First-principles data

Compound	Space group	System	Method	Result
BaBrI	F-43m, #216	on the lattice of BaClI	DFT (PBEsol)	average nearest-neighbour interatomic distance 3.377 Å; avg. NN distance at the Br site (4 neighbors) 3.377 Å
WReS3Se	-	2D sheet	DFT (r2SCAN)	average nearest-neighbour interatomic distance 2.409 Å; thickness excluding van der Waals radii 3.228 Å; unit-cell edge length a 3.314 Å; lattice constant b 5.537 Å; avg. NN distance at the Re site (6 neighbors) 2.413 Å